| formula | symmetry | system | theory | remark | result |
|---|---|---|---|---|---|
| BaZn2Sb | P4mm, #99 | - | DFT (PBEsol) | - | N(E) within ~0.2 eV of E_F 0.534 states/eV per atom; Fermi velocity averaged over the Fermi surface 4.098 10⁵ m/s; direction-averaged ω_p 3.237 eV; unscreened plasma energy in the basal plane 3.229 eV; ω_p ∥ c 3.253 eV; ρ × λ (directional average) 23.17 10⁻¹⁶ Ω m² |
| VMoN | Imma, #74 | in the TiMoN lattice | DFT (PBEsol) | - | N(E) within ~0.2 eV of E_F 0.570 states/eV per atom; direction-averaged ω_p 3.144 eV; ρ × λ (directional average) 16.19 10⁻¹⁶ Ω m² |
| Nb6Cr | C2/m | - | BEEF-vdW | - | N(E) within ~0.2 eV of E_F 1.338 states/eV per atom |
| TiZn6Rh | Fm-3m, #225 | - | DFT (r2SCAN) | doubtful | N(E) within ~0.2 eV of E_F 0.551 states/eV per atom |
| Cu5SnSi | P4/mmm, #123 | - | DFT (r2SCAN) | - | N(E) within ~0.2 eV of E_F 0.267 states/eV per atom |
| RbAgGaF6 | C2 | - | DFT (PBEsol) | doubtful: the average over energy may be far from the value at the Fermi level itself, and can even change the other way | N(E) within ~0.2 eV of E_F 0.625 states/eV per atom |
| VNi | P21/m | - | DFT (r2SCAN) | - | N(E) within ~0.2 eV of E_F 1.169 states/eV per atom; Fermi velocity averaged over the Fermi surface 2.575 10⁵ m/s |
| L12 Pt3Al | - | biaxial ε_∥ = -2.4%, (001) plane | MS2 | - | N(E) within ~0.2 eV of E_F 0.633 states/eV per atom; Fermi velocity averaged over the Fermi surface 3.875 10⁵ m/s |
| La2Ag3NiAl2 | P3m1 | - | r²SCAN+rVV10 | - | N(E) within ~0.2 eV of E_F 0.699 states/eV per atom |
| WTa3 | Cmmm, #65 | - | r²SCAN+SOC | - | N(E) within ~0.2 eV of E_F 1.028 states/eV per atom; Fermi velocity averaged over the Fermi surface 4.929 10⁵ m/s |
| Ga2AlAs2Sb5 | R3m, #160 | - | hybrid DFT (HSE06) | - | N(E) within ~0.2 eV of E_F 0.098 states/eV per atom |
| Ba2Au3Ga | Pmm2, #25 | - | BEEF-vdW | - | N(E) within ~0.2 eV of E_F 0.582 states/eV per atom |
| HfTaCu | P4/nmm, #129 | - | MS-PBEl | - | N(E) within ~0.2 eV of E_F 0.794 states/eV per atom |
| HfV2S4Se2 | P-3m1, #164 | in the HfZr2S4Se2 lattice | DFT (r2SCAN) | - | N(E) within ~0.2 eV of E_F 0.468 states/eV per atom; spin polarisation in the vicinity of the Fermi level 77.59 %; max. atomic spin moment m_s 1.541 Bohr magnetons |
| PdTeSe | P3m1, #156 | - | DFT (r2SCAN) | - | N(E) within ~0.2 eV of E_F 0.407 states/eV per atom; Fermi velocity averaged over the Fermi surface 5.815 10⁵ m/s; direction-averaged ω_p 4.700 eV; unscreened plasma energy in the basal plane 4.861 eV; ω_p ∥ c 4.361 eV; ρ × λ (directional average) 15.94 10⁻¹⁶ Ω m² |
| SrZrAu2 | P4/mmm, #123 | - | hybrid DFT (HSE06) | - | N(E) within ~0.2 eV of E_F 0.612 states/eV per atom; Fermi velocity averaged over the Fermi surface 4.913 10⁵ m/s |